DFT results

RPA@r2SCAN predicts that Mg2NiPdO6 (space group R3) has an enthalpy of mixing ΔH_mix from the R3̄ end members MgNiO₃ and MgPdO₃ of 7.880 meV/atom.